SevenNet-l3i5 (machine-learned potential) run on tetragonal Al₂PtCo₂ (I4/mmm, no. 139) finished: elastic modulus C44 = 78.44 GPa, Hill-averaged Poisson ratio = 0.359, longitudinal acoustic velocity (polycrystalline average) = 5.229 km s⁻¹, polycrystalline transverse sound velocity = 2.449 km s⁻¹, Θ_D (elastic) = 354.3 K
SevenNet-0+D3(BJ) (machine-learned potential) run on tetragonal Hf₂BiNaO₆ (P4/mmm, no. 123) finished: elastic modulus C44 = 51.41 GPa, Hill-averaged Poisson ratio = 0.315, longitudinal acoustic velocity (polycrystalline average) = 5.617 km s⁻¹, polycrystalline transverse sound velocity = 2.922 km s⁻¹, Θ_D (elastic) = 407.7 K
SevenNet-l3i5 (machine-learned potential) run on tetragonal La₂MgSiO₆ (P4/mmm, no. 123) finished: elastic modulus C44 = 96.82 GPa, Hill-averaged Poisson ratio = 0.263, longitudinal acoustic velocity (polycrystalline average) = 7.056 km s⁻¹, polycrystalline transverse sound velocity = 4.000 km s⁻¹, Θ_D (elastic) = 589.7 K
LDA run on L12 Ru₃Nb, at 7.5 GPa finished: elastic modulus C44 = 207.5 GPa, Hill-averaged Poisson ratio = 0.304, longitudinal acoustic velocity (polycrystalline average) = 6.852 km s⁻¹, polycrystalline transverse sound velocity = 3.635 km s⁻¹, Θ_D (elastic) = 504.2 K
SevenNet-0 (machine-learned potential) run on tetragonal VNbLa₂O₈ (I-4, no. 82) finished: elastic modulus C44 = 32.70 GPa, Hill-averaged Poisson ratio = 0.363, longitudinal acoustic velocity (polycrystalline average) = 5.418 km s⁻¹, polycrystalline transverse sound velocity = 2.511 km s⁻¹, Θ_D (elastic) = 347.8 K
SevenNet-l3i5 (machine-learned potential) run on tetragonal Ga₄Sb₃Bi (P-4m2, no. 115) finished: elastic modulus C44 = 20.32 GPa
PET-MAD-S 1.6 (machine-learned potential) run on Zr10AlGaSb6 (P-31m) finished: elastic modulus C44 = 51.60 GPa, Hill-averaged Poisson ratio = 0.258, longitudinal acoustic velocity (polycrystalline average) = 4.885 km s⁻¹, polycrystalline transverse sound velocity = 2.790 km s⁻¹, Θ_D (elastic) = 332.9 K
GFN1-xTB (tight binding) run on Pb3ZnTe4 (R-3m) finished: elastic modulus C44 = 33.95 GPa
SevenNet-0+D3(BJ) (machine-learned potential) run on aphthitalite (NaK₃S₂O₈) finished: elastic modulus C44 = 17.62 GPa, Hill-averaged Poisson ratio = 0.260, longitudinal acoustic velocity (polycrystalline average) = 4.896 km s⁻¹, polycrystalline transverse sound velocity = 2.787 km s⁻¹, Θ_D (elastic) = 377.3 K
MACE-MPA-0 (machine-learned potential) run on Sn4ZnTe5 (I4/mmm) finished: elastic modulus C44 = 11.24 GPa, Hill-averaged Poisson ratio = 0.281, longitudinal acoustic velocity (polycrystalline average) = 3.131 km s⁻¹, polycrystalline transverse sound velocity = 1.729 km s⁻¹, Θ_D (elastic) = 182.3 K
PET-MAD-S 1.6 (machine-learned potential) run on rhombohedral CdAu₄ (R-3m, no. 166) finished: elastic modulus C44 = 19.78 GPa, Hill-averaged Poisson ratio = 0.437, longitudinal acoustic velocity (polycrystalline average) = 2.792 km s⁻¹, polycrystalline transverse sound velocity = 0.933 km s⁻¹, Θ_D (elastic) = 120.1 K
SevenNet-l3i5 (machine-learned potential) run on trigonal Fe₅CuSe₆ (P-3m1, no. 164) finished: elastic modulus C44 = 10.90 GPa